- free-standing (-111) slab of monoclinic (P21/c) ZrO2 with 6 cation layers, with 2 H2O taken up on each face, doped with 2 Y for Zr and 1 O vacancy per 44 Å² cell, dopants in the outermost cation layer: r2SCAN+rVV10 (remark: this method missed its lab check) dopant segregation energy E_seg referenced to the film's middle layers (negative when segregation is favoured) -0.884 eV per Y
- clean Cu(111), reaction N2H4 → NHNH2* + H* (dissociative adsorption), 0.88 nm² cell: r2SCAN+rVV10 d(H–N) at the TS (bond cleaved) 1.64 Å, lower-bound estimate of the transition structure's imaginary frequency 951 cm^-1
- scandium trialuminide (No. 221), Al vacancy at the coherent (111) twin boundary, a mirror twin, relative to its site in the bulk: RPBE on rescaled r2SCAN geometries (VASP) (remark: not checked against measurements) E_seg (0.0 Å from the fault midplane, coordinated by 8 Al + 4 Sc) -0.123 eV, E_seg (2.3 Å from the fault midplane, coordinated by 8 Al + 4 Sc) 0.037 eV
- wurtzite aluminum nitride, C–Be complex (CN–BeAl), charge -1, spin 1/2, about C3v symmetry, nucleus: N with 4 Al at 1.88 to 1.93 Å, 3.02 Å from the atom with the most spin, mean of 3 alike: DD-PBE0 on HSE06 geometries a_iso(¹⁴N) 6.06 MHz, ¹⁴N dipolar HFCC A_dip (A∥ = A_iso + 2A_dip) 1.70 MHz, C_Q(¹⁴N) 0.08 MHz, N↑ − N↓ in the atom's Voronoi cell 0.031 electrons
- monoclinic zirconium dioxide, C–C complex (CO–CO), charge +1, spin 1/2, on the O site with 3 Zr at a mean 2.09 Å and the O site with 3 Zr at a mean 2.09 Å, about C1 symmetry: PBEsol on HSE06 geometries total spin population on the C atoms 0.43 electrons, total spin population on the O atoms 0.20 electrons, total spin population on the Zr atoms 0.37 electrons
- theta-aluminum oxide (No. 12), vacancy–Mg complex (VAl–MgAl), charge -1, spin 3/2, on the Al site with 4 O at a mean 1.77 Å and the Al site with 6 O at a mean 1.93 Å, about Cs symmetry, nucleus: O with 3 Al at 1.89 to 1.91 Å and 1 O at 2.17 Å, 5.57 Å from the atom with the most spin: PBEsol on HSE06 geometries (remark: the ground state is unsure) ¹⁷O Fermi contact term -5.97 MHz, electron–nuclear dipolar coupling constant T for ¹⁷O (A∥ = A_iso + 2T) -25.5 MHz, quadrupolar coupling constant χ of oxygen-17 -6.55 MHz, N↑ − N↓ in the atom's Voronoi cell 0.479 electrons
- trimethylsilylated α-cristobalite SiO2(101) (2.4 OSiMe3/nm², 2.4 OH/nm²), O atom (in a molecule with no bond to the surface; bonded to C and Si; one of 3 alike) of intact adsorbed (3-aminopropyl)triethoxysilane, coverage 0.61 per nm²: PBEsol ΔSCF on r2SCAN+rVV10 geometries (remark: not checked against measurements; one of several forms of this termination) core-level O 1s binding-energy shift (relative to O bonded to C and Si in gaseous APTES) -0.36 eV
- N adatom on freestanding monolayer 1T-ZrS2: HSE06 (remark: the same atoms are lower as another defect; such values missed their lab check) ε(+/0) − E_v 0.89 eV, E_c − ε(+/0) 1.17 eV, CTL (+1/0) w.r.t. vacuum -6.22 eV, ε(0/-) − E_v 1.54 eV, E_c − ε(0/-) 0.51 eV, CTL (0/-1) w.r.t. vacuum -5.57 eV